TaNbO₄ (P2₁/c, #14), (010) biaxial strain, ε = -0.5% by r²SCAN => lattice constant a 5.701 Å, lattice constant b 4.983 Å, lattice constant c 5.699 Å, density 7.970 g/cm³, mean distance to the nearest neighbour 2.001 Å, shortest distance from O to its first shell of neighbours 1.999 Å
Ga₃AlN₄ (Pm, #6), (001) biaxial strain, ε = -3% by GFN1-xTB (tight binding) => volume 12.3 Å³/atom